[hybrid DFT (HSE06)] Sr2Cu3InSn4 (space group P-4m2), Li substituting for Cu (5-fold site), 1 in 12: D(E) averaged from about 0.4 eV below to about 0.4 eV above EF = 0.274 states/eV per atom
[hybrid DFT (HSE06)] PdRh₂Ru (space group No. 123): D(E) averaged from about 0.4 eV below to about 0.4 eV above EF = 0.840 states/eV per atom
[hybrid DFT (HSE06)] CrO₆Sr₂Ta (space group No. 87) (remark: not the ground state): calculated maximum bandgap in the neighbourhood of the Fermi energy = 3.744 eV, calculated E_gap (HOMO-LUMO) = 3.744 eV, maximum spin magnetic moment on a single atom = 2.562 μ_B
[DFT (r2SCAN)] ordered PdSe₀.₅S₁.₅ (space group No. 7), 2D sheet, thickness of 3 layers: VBM depth below vacuum = 5.05 eV
[DFT-PBEsol] In5N4P (space group R3m), (11-20) surface, 3.6 Å film: surface energy γ = 0.84 J m-2
[DFT-PBEsol] La₆PS₅ (space group No. 12), (010) face, slab thickness = 6.2 Å: calculated E_gap = 0.00 eV
[hybrid DFT (HSE06)] Al₄Ni₂PtRu (space group No. 99), (110) face, slab thickness = 8.5 Å: WF = 4.89 eV
[HISS] hexagonal Gd₂O₂S (space group No. 164), (101̄1) face, slab thickness = 11.8 Å: maximum spin magnetic moment on a single atom = 6.930 μ_B